{"formula": "GaN", "case": "v_Ga-Sn_Ga pair, charge 0, spin 1, about Cs symmetry, nucleus: Ga with 4 N at 1.93 to 1.95 Å, 1.93 Å from the atom with the most spin, mean of 2 alike", "xc": "HSE06", "⁶⁹Ga nuclear quadrupole coupling eQV_zz/h [MHz]": 11.1, "asymmetry of the EFG tensor": 0.24, "Voronoi spin population of the atom [electrons]": -0.004, "s-projected spin magnetization within the atom's PAW sphere [electrons]": -0.006, "site-projected net spin of p character (PAW sphere) [electrons]": -0.011, "d contribution to the site's PAW-sphere spin magnetisation [electrons]": 0.009}